First-principles data

Within PET-OMAD-S (machine-learned potential), the Rh-Cu-Al compound RhCu4Al5 in #83 (remark: doubtful: it relaxed to a cell whose proportions differ from the given one's by over 8%) is found to have a C44 of 77.85 GPa, a Poisson's ratio from the Hill-averaged bulk and shear moduli of 0.362, a polycrystalline P-wave velocity of 5.409 km s⁻¹, a polycrystalline transverse sound velocity of 2.518 km s⁻¹ and a Debye temperature from elastic wave velocities of 359.4 K.
ordered Rb0.5K0.5CdAs in #99 was studied in PET-OMAD-S (machine-learned potential), where its C44 equals 11.56 GPa, its Poisson's ratio from the Hill-averaged bulk and shear moduli equals 0.244, its polycrystalline P-wave velocity equals 3.011 km s⁻¹, its polycrystalline transverse sound velocity equals 1.752 km s⁻¹ and its Debye temperature from elastic wave velocities equals 190.9 K.
the Y-Au compound YAu5 in #191 was studied in MACE-MPA-0 (machine-learned potential), where its C44 equals 14.87 GPa, its Poisson's ratio from the Hill-averaged bulk and shear moduli equals 0.388, its polycrystalline P-wave velocity equals 3.141 km s⁻¹, its polycrystalline transverse sound velocity equals 1.344 km s⁻¹ and its Debye temperature from elastic wave velocities equals 164.3 K.
the Ti-Cu-In compound Ti2CuIn in #123 was studied in SevenNet-l3i5 (machine-learned potential), where its C44 equals 58.66 GPa, its Poisson's ratio from the Hill-averaged bulk and shear moduli equals 0.350, its polycrystalline P-wave velocity equals 4.802 km s⁻¹, its polycrystalline transverse sound velocity equals 2.308 km s⁻¹ and its Debye temperature from elastic wave velocities equals 301.9 K.
AsCdLaO in #129 was studied in SevenNet-0 (machine-learned potential), where its C44 equals 14.63 GPa, its Poisson's ratio from the Hill-averaged bulk and shear moduli equals 0.344, its polycrystalline P-wave velocity equals 3.666 km s⁻¹, its polycrystalline transverse sound velocity equals 1.789 km s⁻¹ and its Debye temperature from elastic wave velocities equals 215.9 K.
indium telluride (In2Te5) in #87 was studied in PET-OMAD-S (machine-learned potential), where its C44 equals 14.63 GPa, its Poisson's ratio from the Hill-averaged bulk and shear moduli equals 0.214, its polycrystalline P-wave velocity equals 2.648 km s⁻¹, its polycrystalline transverse sound velocity equals 1.598 km s⁻¹ and its Debye temperature from elastic wave velocities equals 163.8 K.
Within PET-OMAD-S (machine-learned potential), the Nb-Zn compound Nb2Zn in #129 is found to have a C44 of 8.44 GPa, a Poisson's ratio from the Hill-averaged bulk and shear moduli of 0.440, a polycrystalline P-wave velocity of 4.309 km s⁻¹, a polycrystalline transverse sound velocity of 1.411 km s⁻¹ and a Debye temperature from elastic wave velocities of 187.3 K.
Within MACE-MPA-0 (machine-learned potential), ordered In1.5Al0.5O3 in #146 is found to have a C44 of 71.92 GPa, a Poisson's ratio from the Hill-averaged bulk and shear moduli of 0.301, a polycrystalline P-wave velocity of 6.383 km s⁻¹, a polycrystalline transverse sound velocity of 3.403 km s⁻¹ and a Debye temperature from elastic wave velocities of 495.8 K.
lithium indium antimonide (LiInSb) in #164 was studied in DFT (PBEsol), where its C44 equals 21.05 GPa, its Poisson's ratio from the Hill-averaged bulk and shear moduli equals 0.266, its polycrystalline P-wave velocity equals 3.518 km s⁻¹, its polycrystalline transverse sound velocity equals 1.988 km s⁻¹ and its Debye temperature from elastic wave velocities equals 219.2 K.
Within DFT (PBEsol), Cd2HgSTe2 in #119 is found to have a C44 of 20.39 GPa, a Poisson's ratio from the Hill-averaged bulk and shear moduli of 0.359, a polycrystalline P-wave velocity of 3.221 km s⁻¹, a polycrystalline transverse sound velocity of 1.510 km s⁻¹ and a Debye temperature from elastic wave velocities of 161.3 K.
Within PET-OMAD-S (machine-learned potential), calcium mercury oxide (CaHgO2) in #166 is found to have a C44 of 14.36 GPa and a Poisson's ratio from the Hill-averaged bulk and shear moduli of 0.334.
BaCa2OP2Sr in #107 was studied in MACE-MPA-0 (machine-learned potential), where its C44 equals 25.73 GPa, its Poisson's ratio from the Hill-averaged bulk and shear moduli equals 0.248, its polycrystalline P-wave velocity equals 5.195 km s⁻¹, its polycrystalline transverse sound velocity equals 3.009 km s⁻¹ and its Debye temperature from elastic wave velocities equals 340.4 K.
Within PET-OMat-S+D3(BJ) (machine-learned potential), calcium magnesium bismuth iodide (CaMgBiI) in #166 is found to have a C44 of 10.61 GPa and a Poisson's ratio from the Hill-averaged bulk and shear moduli of 0.263.
TiVW in I4mm was studied in SevenNet-l3i5 (machine-learned potential), where its C44 equals 31.34 GPa, its Poisson's ratio from the Hill-averaged bulk and shear moduli equals 0.389, its polycrystalline P-wave velocity equals 4.531 km s⁻¹, its polycrystalline transverse sound velocity equals 1.932 km s⁻¹ and its Debye temperature from elastic wave velocities equals 261.8 K.
Within PET-OMAD-S (machine-learned potential), calcium lanthanum bismuth telluride (CaLaBiTe) in #160 is found to have a C44 of 26.81 GPa, a Poisson's ratio from the Hill-averaged bulk and shear moduli of 0.314, a polycrystalline P-wave velocity of 2.877 km s⁻¹, a polycrystalline transverse sound velocity of 1.497 km s⁻¹ and a Debye temperature from elastic wave velocities of 154.3 K.
Within SevenNet-l3i5 (machine-learned potential), Ag4TeSe5 in I4/m is found to have a C44 of 10.31 GPa, a Poisson's ratio from the Hill-averaged bulk and shear moduli of 0.384, a polycrystalline P-wave velocity of 3.336 km s⁻¹, a polycrystalline transverse sound velocity of 1.449 km s⁻¹ and a Debye temperature from elastic wave velocities of 172.0 K.
defect chalcopyrite In2Te4Zn was studied in PET-OMAD-S (machine-learned potential), where its C44 equals 21.39 GPa, its Poisson's ratio from the Hill-averaged bulk and shear moduli equals 0.272, its polycrystalline P-wave velocity equals 2.971 km s⁻¹, its polycrystalline transverse sound velocity equals 1.662 km s⁻¹ and its Debye temperature from elastic wave velocities equals 172.3 K.
Within r2SCAN meta-GGA, chalcopyrite CuGaSe2 is found to have a C44 of 43.90 GPa, a Poisson's ratio from the Hill-averaged bulk and shear moduli of 0.299, a polycrystalline P-wave velocity of 4.517 km s⁻¹, a polycrystalline transverse sound velocity of 2.418 km s⁻¹ and a Debye temperature from elastic wave velocities of 287.7 K. When CuGaSe2 (I-42d) is measured, the Debye temperature is 262 K (chalcopyrite, low-temperature limit, T to 0 K).
Within EAM (force field), the Ni-Ag compound Ni5Ag in #123 is found to have a C44 of 69.04 GPa, a Poisson's ratio from the Hill-averaged bulk and shear moduli of 0.324, a polycrystalline P-wave velocity of 4.705 km s⁻¹, a polycrystalline transverse sound velocity of 2.403 km s⁻¹ and a Debye temperature from elastic wave velocities of 348.9 K.
Within PET-OMat-S (machine-learned potential), ScZr4TaSi4 in P4/m is found to have a C44 of 101.9 GPa, a Poisson's ratio from the Hill-averaged bulk and shear moduli of 0.239, a polycrystalline P-wave velocity of 6.197 km s⁻¹, a polycrystalline transverse sound velocity of 3.628 km s⁻¹ and a Debye temperature from elastic wave velocities of 454.9 K.
magnesium yttrium scandium nitride (MgY2ScN) in #123 was studied in PET-OMAD-S (machine-learned potential), where its C44 equals 66.66 GPa, its Poisson's ratio from the Hill-averaged bulk and shear moduli equals 0.219, its polycrystalline P-wave velocity equals 6.093 km s⁻¹, its polycrystalline transverse sound velocity equals 3.656 km s⁻¹ and its Debye temperature from elastic wave velocities equals 438.5 K.
Al2Cu2IrNiTi2 in #115 was studied in PET-OMat-S (machine-learned potential), where its C44 equals 90.88 GPa, its Poisson's ratio from the Hill-averaged bulk and shear moduli equals 0.359, its polycrystalline P-wave velocity equals 5.292 km s⁻¹, its polycrystalline transverse sound velocity equals 2.483 km s⁻¹ and its Debye temperature from elastic wave velocities equals 347.8 K.
Within MACE-MPA-0 (machine-learned potential), the Mg-Zr-Cu compound Mg2Zr3Cu in #123 (remark: doubtful: the cell is unstable against strain in DFT) is found to have a C44 of 59.83 GPa, a Poisson's ratio from the Hill-averaged bulk and shear moduli of 0.316, a polycrystalline P-wave velocity of 4.511 km s⁻¹, a polycrystalline transverse sound velocity of 2.341 km s⁻¹ and a Debye temperature from elastic wave velocities of 282.8 K.
Within PET-MAD-S 1.6 (machine-learned potential), As4Ga4HgSe in #160 is found to have a C44 of 30.00 GPa, a Poisson's ratio from the Hill-averaged bulk and shear moduli of 0.259, a polycrystalline P-wave velocity of 4.217 km s⁻¹, a polycrystalline transverse sound velocity of 2.407 km s⁻¹ and a Debye temperature from elastic wave velocities of 276.1 K.